According to r2SCAN, Heusler YPd2Sn has a N(EF) with SOC of 0.46 per eV per atom.
According to r²SCAN shifted to the HSE06 gap, orthorhombic YTaON2 (Pnma) has a theoretical onset–gap separation (E_onset − E_gap) of 0.03 eV, an energy at which direct absorption first reaches 10 per micrometre of 2.70 eV, a direct absorption coefficient at 589 nm of 0.47 per μm and a theoretical maximum power conversion efficiency of a 0.5 μm thick solar cell from direct absorption of 19.7 %.
According to r2SCAN, orthorhombic Ce4S3Cl (Cmmm) has a cell volume per atom of 24.4 Å³ per atom.
At the r²SCAN shifted to the HSE06 gap + SOC level, orthorhombic K2PbBr4 (Cmmm) shows an energy at which direct absorption first reaches 1 per micrometre of 3.82 eV, a theoretical onset–gap separation (E_onset − E_gap) of 0.26 eV, an energy at which direct absorption first reaches 10 per micrometre of 3.85 eV, a direct absorption coefficient at 589 nm of 0.00 per μm and a theoretical maximum power conversion efficiency of a 0.5 μm thick solar cell from direct absorption of 0.2 %.
According to r2SCAN, orthorhombic MnNi2Ge3 (Cmmm) has a PDOS(EF) of manganese 3d orbitals per eV per atom of Mn of 0.56, a PDOS(EF) of nickel 3d orbitals per eV per atom of Ni of 0.64, a PDOS(EF) of germanium 4s orbitals per eV per atom of Ge of 0.068 and a PDOS(EF) of germanium 4p orbitals per eV per atom of Ge of 0.34.
According to r2SCAN, orthorhombic Y2Mn3Al9 (Cmcm) has a ΔHf of -0.38 eV/atom.
At the r²SCAN+U shifted to the HSE06 gap level, triclinic CaCo2(PO4)2 (P-1) shows a refractive index at 589 nm in a direction 53° from the b axis of 1.66, a principal refractive index at 589 nm (axis inclined 26° to c) of 1.68 and a n (λ = 589 nm, E at 44° to a) of 1.69.
At the r2SCAN level, hexagonal V4AuGaC2 (P-6m2) shows a bare conduction-electron plasma energy Ep of 3.29 eV, a smallest principal value of unscreened ħω_p of 2.16 eV, an energy of the lowest-lying plasmon of 13.06 eV, a solar-weighted absorptance of an optically thick sample of 42 %, a visible light transmittance of a 10 nm film of 20 % and an energy width ΔE of the hyperbolic window of 0.00 eV.